* (010)-oriented monoclinic Sr2Au3Ag surface in Cm, 9.4 Å slab: HSE calculated band gap 0.00 eV
* trigonal InAl2PAs2 in P3m1, V(Al)× center (site 3 of 4), 48-site supercell: PBE0 (remark: doubtful: the moment doesn't fit the electron count, so bands are partly filled on this k-mesh) calculated widest gap near the Fermi level 0.934 eV, calculated gap between filled and empty levels 0.000 eV, net spin moment of the cell 2 μB, largest spin moment on one atom 0.224 μB
* CoPt4Ni2Cu in P4mm, Pd substituting for Ni (site 2 of 2), 5.56% Pd: GGA-PBEsol density of states within about 0.4 eV of the Fermi level 1.214 states/eV per atom, spin polarisation near the Fermi level -34.67 %, net spin moment of the cell 41.27 μB, largest spin moment on one atom 1.965 μB
* Ti3SiO8 in P3m1: rigid-ion Morse (force field) volume 21.6 Å³/atom
* ZrTi4Se10 in P-3m1, neutral Se interstitial, 45-atom cell, from the pure elements: rMS-RPBEl (remark: doubtful: it includes the strain energy of another functional's geometry) formation energy 2.18 eV
* tetragonal CsCaP in P4/nmm, P(i)× center, 48-atom host supercell, chemical potentials taken from the elemental phases: GGA-PBEsol formation energy 0.70 eV
* K2Li2SnTe4, (110) film, about 9 Å thick (on the ordered crystal's own axes), with Se for the outermost Te: HSE electron affinity 3.67 eV
* hexagonal TaFeAs in P-62m: GGA-PBEsol density 12.66 g/cm³, mean distance to the nearest neighbour 2.436 Å, lattice constant a 6.174 Å, lattice constant c 3.714 Å, mean distance from Ta to its 15 nearest neighbours 2.875 Å
* ilmenite-type magnesium metagermanate, Sn(Mg) center, 1 in every 8 substituted: DD-r2SCANH calculated gap between filled and empty levels 4.065 eV
* tetragonal Ti2Ag in I4/mmm, Pb(Ag) center, 1 in every 9 substituted: r²SCAN substitution energy 0.09 eV
* CsSiTe3 in Cc, Bi substituting for Te (site 2 of 6), 1 in 24: HSE calculated widest gap near the Fermi level 0.943 eV, calculated gap between filled and empty levels 0.943 eV, net spin moment of the cell 1 μB, largest spin moment on one atom 0.313 μB
* trigonal Mg2Cd2S3Se in P3m1, Cl(S) center (site 2 of 3), 1 in every 12 substituted: DFT-LDA calculated widest gap near the Fermi level 1.263 eV, calculated gap between filled and empty levels 0.000 eV
* tetragonal LiAgCl2 in P-4m2, Te(Cl) center, 1 in every 16 substituted: HSE lattice constant c 5.948 Å, mean distance from the doped site to its 4 nearest neighbours 2.705 Å, change in volume per atom 0.933 %
* hexagonal GdNiAl in P-62m: v2-sregTM density of states within about 0.4 eV of the Fermi level 0.724 states/eV per atom, spin polarisation near the Fermi level 1.21 %, largest spin moment on one atom 6.870 μB
* orthorhombic BeZnTe2 in Pna21: GGA-PBEsol bulk modulus 55 GPa
* cubic MgZnPt6 in Fm-3m: OFR2 formation energy -0.45 eV/atom
* Zr4Ti3N7 in P-1, neutral Ti-on-Zr antisite (site 1 of 2), 28-atom cell, from the pure elements: MS2 (remark: doubtful: it includes the strain energy of another functional's geometry) formation energy 0.29 eV
* (110)-oriented monoclinic lead hafnate surface in C2/m, 7.5 Å slab: r2SCAN+rVV10 electron affinity 2.18 eV
* cotunnite (lead chloride), (110) slab, 7.2 Å slab: HSEsol ionization energy 7.20 eV
* monoclinic In2Ga2Al3N7 in Cm: GGA-PBEsol calculated band gap 1.40 eV
* (010)-oriented monoclinic GaAlNSb surface in Cc, 7.5 Å slab: r²SCAN electron affinity 3.75 eV
* Ti3Mo3Al2 in R32, (10-10) surface, 6.1 Å film: HISS calculated band gap 0.00 eV
* hexagonal Sr5Ir3O12 in P-62m, Mo(Ir) center, 1 in every 6 substituted: r2SCAN+D3(BJ) spin polarisation near the Fermi level -10.13 %, net spin moment of the cell 1.188 μB, largest spin moment on one atom 0.848 μB
* trigonal LaAlWO6 in P312: r2SCAN+D3(BJ) formation energy -3.09 eV/atom
* cubic U4Pd3PtAu16 in P-43m: BEEF-vdW density of states within about 0.4 eV of the Fermi level 1.008 states/eV per atom, spin polarisation near the Fermi level 52.70 %, largest spin moment on one atom 2.482 μB
* (100)-oriented tetragonal CeNi2P2 surface in I4/mmm, 7.8 Å slab: PET-OMat-S (machine-learned potential) surface energy 1.28 J/m2
* (100)-oriented tetragonal SrPdP surface in I41md, 8.4 Å slab: GGA-PBEsol work function 3.25 eV
* hexagonal EuAu5 in P6/mmm, Sr(Eu) center, 1 in every 6 substituted: GGA-PBEsol substitution energy 0.01 eV
* orthorhombic germanium disulfide in Fdd2, Br(S) center (site 1 of 3), 1 in every 24 substituted: GGA-PBEsol net spin moment of the cell 1 μB, largest spin moment on one atom 0.200 μB
* tetragonal Mg2PdAu4Zn in P4/mmm, Hg(Au) center, 1 in every 16 substituted: GGA-PBEsol substitution energy 0.42 eV
* triclinic Na4CoO4 in P-1, N(O) center (site 4 of 4), 1 in every 16 substituted: HSE (remark: not the ground state; doubtful: two programs disagree under PBEsol) substitution energy 4.70 eV
* Mg4Ag5Zn in P4/mmm: GGA-PBEsol lowest optical phonon at the zone centre (negative if imaginary) 55.15 cm⁻¹